Computed values

## B in the symmetric tilt Σ3(111)/[1-10] GB of fcc Cu, lowest-energy interstitial site, one solute atom per 0.66 nm²
DFT (r2SCAN) results
remark: this method missed its lab check
ΔE_seg from a bulk Cu interstitial site (negative = attractive): 0.01 eV